DFT results

HSE03 predicts that the (110) AlCr4 surface (No. 87) (9.0 Å thick) has a calculated VBM–CBM gap of 0.00 eV.
HSE06 predicts that neutral In_Ti in InPtTi6 (No. 200) (periodic cell with 32 atoms) has an average DOS within approximately ±0.4 eV of the Fermi level of 0.645 states/eV per atom.
HSE06 gives neutral Cd_As in cadmium silicon arsenide (No. 115) (32 atoms per supercell, pure elements as reference) (remark: doubtful: it includes the strain energy of another functional's geometry) a defect formation energy of 1.45 eV.
HSE06 gives neutral In_Sc in Co2InSc (No. 123) (periodic cell with 32 atoms) an average DOS within approximately ±0.4 eV of the Fermi level of 0.248 states/eV per atom.